1. Cu3Au-type Ni₃Sn, crystal structure from r2SCAN: r²SCAN ballistic-limit conductance per cross-sectional area, current crossing the (001) plane 0.227 ×10¹⁵ S/m², ballistic-limit conductance per cross-sectional area, current crossing the (110) plane 0.251 ×10¹⁵ S/m², ballistic-limit conductance per cross-sectional area, current crossing the (111) plane 0.251 ×10¹⁵ S/m²
2. LuPdIn [P6̄2m, no. 189], crystal structure from r2SCAN: GGA-PBEsol ballistic-limit conductance per cross-sectional area, current crossing the (0001) plane 0.627 ×10¹⁵ S/m², ballistic-limit conductance per cross-sectional area, current crossing the (101̄0) plane 0.358 ×10¹⁵ S/m², ballistic-limit conductance per cross-sectional area, current crossing the (112̄0) plane 0.366 ×10¹⁵ S/m², ballistic-limit conductance per cross-sectional area, current crossing the (101̄1) plane 0.617 ×10¹⁵ S/m²
3. SrNi₂Ge [P6₃/mmc, no. 194], crystal structure from r2SCAN: GGA-PBEsol ballistic-limit conductance per cross-sectional area, current crossing the (0001) plane 0.216 ×10¹⁵ S/m², ballistic-limit conductance per cross-sectional area, current crossing the (101̄0) plane 0.885 ×10¹⁵ S/m², ballistic-limit conductance per cross-sectional area, current crossing the (112̄0) plane 0.867 ×10¹⁵ S/m², ballistic-limit conductance per cross-sectional area, current crossing the (101̄1) plane 0.841 ×10¹⁵ S/m²
4. AgCdSb [F-43m], r2SCAN structure: LAK (remark: without dispersion, so weakly bound layers or chains may lie too far apart) ballistic-limit conductance per cross-sectional area, current crossing the (001) plane 0.367 ×10¹⁵ S/m², ballistic-limit conductance per cross-sectional area, current crossing the (110) plane 0.377 ×10¹⁵ S/m², ballistic-limit conductance per cross-sectional area, current crossing the (111) plane 0.386 ×10¹⁵ S/m²
5. CaAl₂Si₂ [P3̄m1, no. 164], crystal structure from r2SCAN: r²SCAN ballistic-limit conductance per cross-sectional area, current crossing the (0001) plane 0.0449 ×10¹⁵ S/m², ballistic-limit conductance per cross-sectional area, current crossing the (101̄0) plane 0.0726 ×10¹⁵ S/m², ballistic-limit conductance per cross-sectional area, current crossing the (112̄0) plane 0.0739 ×10¹⁵ S/m², ballistic-limit conductance per cross-sectional area, current crossing the (101̄1) plane 0.0685 ×10¹⁵ S/m²
6. YPtSi [Pnma], r2SCAN structure, axes b < a < c: r2SCAN + spin-orbit coupling ballistic-limit conductance per cross-sectional area, current crossing the (111) plane 0.493 ×10¹⁵ S/m²
7. Rh₅Ge₃ [Pbam, no. 55], r²SCAN meta-GGA geometry, axes labelled b, a, c from longest to shortest: HSE ballistic-limit conductance per cross-sectional area, current crossing the (001) plane 0.398 ×10¹⁵ S/m², ballistic-limit conductance per cross-sectional area, current crossing the (100) plane 0.400 ×10¹⁵ S/m², ballistic-limit conductance per cross-sectional area, current crossing the (010) plane 0.294 ×10¹⁵ S/m², ballistic-limit conductance per cross-sectional area, current crossing the (110) plane 0.371 ×10¹⁵ S/m², ballistic-limit conductance per cross-sectional area, current crossing the (101) plane 0.399 ×10¹⁵ S/m², ballistic-limit conductance per cross-sectional area, current crossing the (011) plane 0.390 ×10¹⁵ S/m²
8. YNiGa₂ [Cmcm, no. 63], relaxed using the r2SCAN functional, a the shortest axis and b the longest: GGA-PBEsol ballistic-limit conductance per cross-sectional area, current crossing the (111) plane 0.490 ×10¹⁵ S/m²
9. Lu₃Ir₂Ge₃ [Cmcm, no. 63], r²SCAN geometry, a < b < c setting: r²SCAN ballistic-limit conductance per cross-sectional area, current crossing the (111) plane 0.363 ×10¹⁵ S/m²
10. Mg₂Cu [Fddd, no. 70], r²SCAN geometry, a < b < c setting: r²SCAN ballistic-limit conductance per cross-sectional area, current crossing the (111) plane 0.562 ×10¹⁵ S/m²
11. ZrHg₃ [Pm3̄m, no. 221], crystal structure from r2SCAN: GGA-PBEsol (remark: the lattice has imaginary phonons at 295 K in one or more functionals) ballistic-limit conductance per cross-sectional area, current crossing the (001) plane 0.622 ×10¹⁵ S/m², ballistic-limit conductance per cross-sectional area, current crossing the (110) plane 0.664 ×10¹⁵ S/m², ballistic-limit conductance per cross-sectional area, current crossing the (111) plane 0.675 ×10¹⁵ S/m²
12. Ba₅Ga₅Pb [P6̄m2, no. 187], crystal structure from r2SCAN: r²SCAN ballistic-limit conductance per cross-sectional area, current crossing the (0001) plane 0.157 ×10¹⁵ S/m², ballistic-limit conductance per cross-sectional area, current crossing the (101̄0) plane 0.194 ×10¹⁵ S/m², ballistic-limit conductance per cross-sectional area, current crossing the (112̄0) plane 0.206 ×10¹⁵ S/m², ballistic-limit conductance per cross-sectional area, current crossing the (101̄1) plane 0.203 ×10¹⁵ S/m²
13. Li₂CuSn [F4̄3m, no. 216], crystal structure from r2SCAN: GGA-PBEsol ballistic-limit conductance per cross-sectional area, current crossing the (001) plane 0.670 ×10¹⁵ S/m², ballistic-limit conductance per cross-sectional area, current crossing the (110) plane 0.669 ×10¹⁵ S/m², ballistic-limit conductance per cross-sectional area, current crossing the (111) plane 0.685 ×10¹⁵ S/m²
14. Nb₂InC MAX phase, crystal structure from r2SCAN: GGA-PBEsol ballistic-limit conductance per cross-sectional area, current crossing the (0001) plane 0.394 ×10¹⁵ S/m², ballistic-limit conductance per cross-sectional area, current crossing the (101̄0) plane 0.550 ×10¹⁵ S/m², ballistic-limit conductance per cross-sectional area, current crossing the (112̄0) plane 0.548 ×10¹⁵ S/m², ballistic-limit conductance per cross-sectional area, current crossing the (101̄1) plane 0.549 ×10¹⁵ S/m²
15. Lu3Cu3Ga8 [Immm], r2SCAN structure, axes a < b < c: r2SCAN + spin-orbit coupling ballistic-limit conductance per cross-sectional area, current crossing the (001) plane 0.232 ×10¹⁵ S/m², ballistic-limit conductance per cross-sectional area, current crossing the (100) plane 0.315 ×10¹⁵ S/m², ballistic-limit conductance per cross-sectional area, current crossing the (010) plane 0.322 ×10¹⁵ S/m², ballistic-limit conductance per cross-sectional area, current crossing the (110) plane 0.313 ×10¹⁵ S/m², ballistic-limit conductance per cross-sectional area, current crossing the (101) plane 0.308 ×10¹⁵ S/m², ballistic-limit conductance per cross-sectional area, current crossing the (011) plane 0.314 ×10¹⁵ S/m²
16. CaPt₂ [P6₃/mmc, no. 194], crystal structure from r2SCAN: LAK ballistic-limit conductance per cross-sectional area, current crossing the (0001) plane 0.310 ×10¹⁵ S/m², ballistic-limit conductance per cross-sectional area, current crossing the (101̄0) plane 0.348 ×10¹⁵ S/m², ballistic-limit conductance per cross-sectional area, current crossing the (112̄0) plane 0.361 ×10¹⁵ S/m², ballistic-limit conductance per cross-sectional area, current crossing the (101̄1) plane 0.352 ×10¹⁵ S/m²
17. BaGaGe [P6₃/mmc, no. 194], crystal structure from r2SCAN: r2SCAN + spin-orbit coupling ballistic-limit conductance per cross-sectional area, current crossing the (0001) plane 0.261 ×10¹⁵ S/m², ballistic-limit conductance per cross-sectional area, current crossing the (101̄0) plane 0.315 ×10¹⁵ S/m², ballistic-limit conductance per cross-sectional area, current crossing the (112̄0) plane 0.316 ×10¹⁵ S/m², ballistic-limit conductance per cross-sectional area, current crossing the (101̄1) plane 0.314 ×10¹⁵ S/m²
18. CaPtP [Pmc21], r2SCAN structure, axes a < c < b: GGA-PBEsol (remark: it has a gap, or nearly one, in some functional, so may be no metal) ballistic-limit conductance per cross-sectional area, current crossing the (001) plane 0.0376 ×10¹⁵ S/m², ballistic-limit conductance per cross-sectional area, current crossing the (100) plane 0.0621 ×10¹⁵ S/m², ballistic-limit conductance per cross-sectional area, current crossing the (010) plane 0.0553 ×10¹⁵ S/m², ballistic-limit conductance per cross-sectional area, current crossing the (110) plane 0.0601 ×10¹⁵ S/m², ballistic-limit conductance per cross-sectional area, current crossing the (101) plane 0.0566 ×10¹⁵ S/m², ballistic-limit conductance per cross-sectional area, current crossing the (011) plane 0.0470 ×10¹⁵ S/m²
19. RuAl₆ [Cmcm, no. 63], r2SCAN-optimized geometry with lattice parameters b < a < c: HSE ballistic-limit conductance per cross-sectional area, current crossing the (111) plane 0.316 ×10¹⁵ S/m²
20. Pd₂In₃ [P3̄m1, no. 164]: GGA-PBEsol (remark: not checked against measurements) ballistic-limit conductance per cross-sectional area, current crossing the (0001) plane 0.425 ×10¹⁵ S/m², ballistic-limit conductance per cross-sectional area, current crossing the (101̄0) plane 0.547 ×10¹⁵ S/m², ballistic-limit conductance per cross-sectional area, current crossing the (112̄0) plane 0.533 ×10¹⁵ S/m², ballistic-limit conductance per cross-sectional area, current crossing the (101̄1) plane 0.525 ×10¹⁵ S/m², orientation-averaged ballistic conductance per unit area 0.514 ×10¹⁵ S/m²
21. TaOsTe₄ [Pmn2₁, no. 31], r²SCAN geometry, a < b < c setting: LAK (remark: without dispersion, so weakly bound layers or chains may lie too far apart) ballistic-limit conductance per cross-sectional area, current crossing the (001) plane 0.0380 ×10¹⁵ S/m², ballistic-limit conductance per cross-sectional area, current crossing the (100) plane 0.194 ×10¹⁵ S/m², ballistic-limit conductance per cross-sectional area, current crossing the (010) plane 0.0758 ×10¹⁵ S/m², ballistic-limit conductance per cross-sectional area, current crossing the (110) plane 0.187 ×10¹⁵ S/m², ballistic-limit conductance per cross-sectional area, current crossing the (101) plane 0.188 ×10¹⁵ S/m², ballistic-limit conductance per cross-sectional area, current crossing the (011) plane 0.0651 ×10¹⁵ S/m²
22. YAuAl [Pnma, no. 62], r2SCAN-optimized geometry with lattice parameters b < a < c: GGA-PBEsol ballistic-limit conductance per cross-sectional area, current crossing the (111) plane 0.474 ×10¹⁵ S/m²
23. Ca₂Ag₇ [Cmcm, no. 63], r2SCAN-optimized geometry with lattice parameters b < a < c: GGA-PBEsol ballistic-limit conductance per cross-sectional area, current crossing the (111) plane 0.430 ×10¹⁵ S/m²
24. Heusler ScNi₂In: RPBE (remark: not checked against measurements) ballistic-limit conductance per cross-sectional area, current crossing the (001) plane 0.722 ×10¹⁵ S/m², ballistic-limit conductance per cross-sectional area, current crossing the (110) plane 0.794 ×10¹⁵ S/m², ballistic-limit conductance per cross-sectional area, current crossing the (111) plane 0.847 ×10¹⁵ S/m², orientation-averaged ballistic conductance per unit area 0.790 ×10¹⁵ S/m²
25. ZrTi2O [Cmmm], r2SCAN structure, axes c < a < b: LAK ballistic-limit conductance per cross-sectional area, current crossing the (111) plane 0.468 ×10¹⁵ S/m²
26. WC-type MoC, crystal structure from r2SCAN: GGA-PBEsol ballistic-limit conductance per cross-sectional area, current crossing the (0001) plane 0.362 ×10¹⁵ S/m², ballistic-limit conductance per cross-sectional area, current crossing the (101̄0) plane 0.455 ×10¹⁵ S/m², ballistic-limit conductance per cross-sectional area, current crossing the (112̄0) plane 0.458 ×10¹⁵ S/m², ballistic-limit conductance per cross-sectional area, current crossing the (101̄1) plane 0.466 ×10¹⁵ S/m²
27. NP-LaPdSn, r2SCAN-optimized geometry with lattice parameters b < a < c: r²SCAN ballistic-limit conductance per cross-sectional area, current crossing the (111) plane 0.400 ×10¹⁵ S/m²
28. CaAg₂ [Imma, no. 74], r²SCAN geometry, a < b < c setting: r²SCAN ballistic-limit conductance per cross-sectional area, current crossing the (111) plane 0.528 ×10¹⁵ S/m²
29. B20 CoSi, crystal structure from r2SCAN: GGA-PBEsol ballistic-limit conductance per cross-sectional area, current crossing the (001) plane 0.0742 ×10¹⁵ S/m², ballistic-limit conductance per cross-sectional area, current crossing the (110) plane 0.0749 ×10¹⁵ S/m², ballistic-limit conductance per cross-sectional area, current crossing the (111) plane 0.0767 ×10¹⁵ S/m²
30. LuGe₂ [Cmcm, no. 63], r²SCAN meta-GGA geometry, axes labelled b, a, c from longest to shortest: r2SCAN + spin-orbit coupling ballistic-limit conductance per cross-sectional area, current crossing the (001) plane 0.710 ×10¹⁵ S/m², ballistic-limit conductance per cross-sectional area, current crossing the (100) plane 0.606 ×10¹⁵ S/m², ballistic-limit conductance per cross-sectional area, current crossing the (010) plane 0.385 ×10¹⁵ S/m², ballistic-limit conductance per cross-sectional area, current crossing the (110) plane 0.598 ×10¹⁵ S/m², ballistic-limit conductance per cross-sectional area, current crossing the (101) plane 0.636 ×10¹⁵ S/m², ballistic-limit conductance per cross-sectional area, current crossing the (011) plane 0.699 ×10¹⁵ S/m²
31. YRuGa₃ [Pm3̄m, no. 221], crystal structure from r2SCAN: GGA-PBEsol ballistic-limit conductance per cross-sectional area, current crossing the (001) plane 0.376 ×10¹⁵ S/m², ballistic-limit conductance per cross-sectional area, current crossing the (110) plane 0.355 ×10¹⁵ S/m², ballistic-limit conductance per cross-sectional area, current crossing the (111) plane 0.355 ×10¹⁵ S/m²
32. LiRhAl₂ [Fm3̄m, no. 225]: HSE (remark: not checked against measurements) ballistic-limit conductance per cross-sectional area, current crossing the (001) plane 0.902 ×10¹⁵ S/m², ballistic-limit conductance per cross-sectional area, current crossing the (110) plane 0.887 ×10¹⁵ S/m², ballistic-limit conductance per cross-sectional area, current crossing the (111) plane 0.906 ×10¹⁵ S/m², orientation-averaged ballistic conductance per unit area 0.900 ×10¹⁵ S/m²